Computed values

formula  space group  case  theory  remark  substitution energy [eV]
ordered Si0.5Ge0.5  P3m1  substitutional Sb impurity at the Si site, 1/18 substitution  rSCAN  doubtful: it includes the strain energy of another functional's geometry  0.9